compound, case, method, mixing enthalpy ΔH_mix with respect to ZrSnSe4 and HfSnSe4 in the same 2D structure [meV/atom]
ordered Hf0.5Zr0.5SnSe4, isolated sheet, DFT-PBEsol, 0.102